DFT results

## InP, Si replacing In complexed with Mg replacing In, Cs-symmetric defect, net charge 0
RPBE at r²SCAN's lattice results
remark: further local modes may be missing
mean distance from Si to 4 P neighbours (for the defect's Si, 64-site cell, one k-point): 2.307 Å
mean distance from Mg to 4 P neighbours (for the defect's Mg, 64-site cell, one k-point): 2.526 Å